{"compound": "tetragonal CoNb2", "space_group": "I4/mcm", "system": "element: Co", "method": "r²SCAN, initial state alone", "mean initial-state estimate of the Co 2p3/2 binding energy [eV]": 778.57, "range of the initial-state estimates of Co 2p3/2 over the sites [eV]": 0.00}